According to r2SCAN meta-GGA, AlFe8Zr3 in R3m has a density of 7.23 g/cm³, an energy above competing phases of 13 meV/atom, a cohesive energy of 5.03 eV/atom and a states at Fermi level of 0.47 per eV per atom. According to r2SCAN meta-GGA, AlAuLi in P-6m2 has a density of 7.78 g/cm³, an energy above competing phases of 126 meV/atom, a cohesive energy of 3.28 eV/atom and a states at Fermi level of 0.36 per eV per atom. According to r2SCAN meta-GGA, AgCuGeHgS4 in I-4 has a density of 5.55 g/cm³, an energy above competing phases of 6 meV/atom and a cohesive energy of 3.20 eV/atom. At the r2SCAN meta-GGA level, MoScSi in Pnma shows a density of 5.54 g/cm³, an energy above competing phases of -35 meV/atom, a cohesive energy of 5.43 eV/atom and a states at Fermi level of 0.49 per eV per atom. At the r2SCAN meta-GGA level, hexagonal GaMnPt in P6_3/mmc shows a density of 11.73 g/cm³, an energy above competing phases of -39 meV/atom, a cohesive energy of 4.56 eV/atom and a states at Fermi level of 0.30 per eV per atom. According to r2SCAN meta-GGA, Ca2Pd10H in Cmm2 has a density of 8.68 g/cm³, an energy above competing phases of 35 meV/atom, a cohesive energy of 4.01 eV/atom and a states at Fermi level of 0.88 per eV per atom. At the r2SCAN meta-GGA level, CLuNZr in P4/mmm shows a density of 9.20 g/cm³, an energy above competing phases of 54 meV/atom, a cohesive energy of 7.06 eV/atom and a states at Fermi level of 0.07 per eV per atom. At the r²SCAN+rVV10 level, ordered In0.5Al0.5Sb in I-42d shows a density of 5.05 g/cm³, an energy above competing phases of -2 meV/atom and a cohesive energy of 3.22 eV/atom. At the r2SCAN meta-GGA level, Li4Nb2O16Ti3V3 in Cm shows a density of 4.36 g/cm³, an energy above competing phases of 26 meV/atom and a cohesive energy of 6.14 eV/atom. At the r2SCAN meta-GGA level, NbTa2 in P-3m1 shows a density of 13.95 g/cm³, an energy above competing phases of 0 meV/atom, a cohesive energy of 7.46 eV/atom and a states at Fermi level of 1.19 per eV per atom. According to r²SCAN+rVV10, CdGaSSb in R3m has a density of 5.21 g/cm³, an energy above competing phases of 14 meV/atom and a cohesive energy of 3.04 eV/atom. At the r2SCAN meta-GGA level, Ag2Mg10Y in Fmmm shows a density of 3.19 g/cm³, an energy above competing phases of 19 meV/atom, a cohesive energy of 2.18 eV/atom and a states at Fermi level of 0.50 per eV per atom. At the r2SCAN meta-GGA level, Mn31MoN32 in I4/mmm shows a density of 6.32 g/cm³, an energy above competing phases of 21 meV/atom, a cohesive energy of 4.62 eV/atom and a states at Fermi level of 0.31 per eV per atom. At the r²SCAN+rVV10 level, stannite Cu2ZnGeS4 in I-42m shows a density of 4.46 g/cm³, an energy above competing phases of -2 meV/atom and a cohesive energy of 3.84 eV/atom. Measurements on it find a density of 4.354 g/cm³ (stannite, 300 K, X-ray). At the r2SCAN meta-GGA level, CFe24Mn8Si32 in R3 (treated as non-magnetic) shows a density of 6.43 g/cm³, a cohesive energy of 4.74 eV/atom and a states at Fermi level of 0.542 per eV per atom. At the r²SCAN+rVV10 level, ordered Mg0.25Cd0.75S in P-43m shows a density of 4.17 g/cm³, an energy above competing phases of 17 meV/atom and a cohesive energy of 3.26 eV/atom. According to r²SCAN+rVV10, Ag2O7P2Pd in C2/c has a density of 5.21 g/cm³, an energy above competing phases of -16 meV/atom and a cohesive energy of 4.70 eV/atom. According to r2SCAN meta-GGA, Ca2NiGa in R3m has a density of 3.17 g/cm³, an energy above competing phases of 35 meV/atom, a cohesive energy of 3.25 eV/atom and a states at Fermi level of 0.79 per eV per atom. According to SCAN, orthorhombic perovskite InLaO3 has a density of 7.17 g/cm³. According to r2SCAN meta-GGA, As3CaFe4 in Pnma has a density of 6.11 g/cm³, an energy above competing phases of 5 meV/atom, a cohesive energy of 4.06 eV/atom and a states at Fermi level of 0.49 per eV per atom. According to r²SCAN+rVV10, Gd2O5Ti in Pnma has a density of 6.67 g/cm³, an energy above competing phases of -24 meV/atom and a cohesive energy of 7.18 eV/atom. According to r2SCAN meta-GGA, C3Mo2Th2 in C2/m has a density of 10.29 g/cm³, an energy above competing phases of -68 meV/atom, a cohesive energy of 6.95 eV/atom and a states at Fermi level of 0.32 per eV per atom. At the r²SCAN+rVV10 level, Bi3InSe6 in R3m shows a density of 7.16 g/cm³, an energy above competing phases of 4 meV/atom and a cohesive energy of 3.12 eV/atom. According to r²SCAN+rVV10, MgMo3S4 in P-1 has a density of 5.22 g/cm³, an energy above competing phases of -9 meV/atom and a cohesive energy of 4.99 eV/atom. At the r2SCAN meta-GGA level, Ge2NdNi2 in I4/mmm shows a density of 8.10 g/cm³, an energy above competing phases of -46 meV/atom and a states at Fermi level of 0.67 per eV per atom. At the r2SCAN meta-GGA level, AgMnSn in F-43m shows a density of 7.25 g/cm³, an energy above competing phases of 83 meV/atom, a cohesive energy of 3.06 eV/atom and a states at Fermi level of 0.27 per eV per atom. According to r²SCAN+rVV10, hexagonal Laves phase Al2Hf has a density of 7.58 g/cm³, an energy above competing phases of -52 meV/atom, a cohesive energy of 5.24 eV/atom and a states at Fermi level of 0.28 per eV per atom. As measured, it has a density of 7.532 g/cm³ (X-ray). According to r2SCAN meta-GGA, zinc-blende ZnS in F-43m has a density of 4.13 g/cm³, an energy above competing phases of -601 meV/atom and a cohesive energy of 3.18 eV/atom. In the lab, it shows a density of 4.09 g/cm³ (sphalerite) and a cohesive energy of 3.17 eV per atom (sphalerite). At the HSE06 hybrid DFT level, O24Pb8ReTi7 in Pm-3m shows a density of 8.75 g/cm³ and an energy above competing phases of 48 meV/atom. According to r²SCAN+rVV10, GeIn4Sb4 in I4/m has a density of 6.03 g/cm³, an energy above competing phases of 326 meV/atom, a cohesive energy of 2.72 eV/atom and a states at Fermi level of 0.49 per eV per atom. At the r²SCAN+rVV10 level, BiCd2P3Si2 in C2 shows a density of 5.15 g/cm³, an energy above competing phases of 112 meV/atom and a cohesive energy of 3.28 eV/atom. According to r2SCAN meta-GGA, VZn2Al in P4/mmm has a density of 6.24 g/cm³, an energy above competing phases of -16 meV/atom, a cohesive energy of 3.00 eV/atom and a states at Fermi level of 0.26 per eV per atom.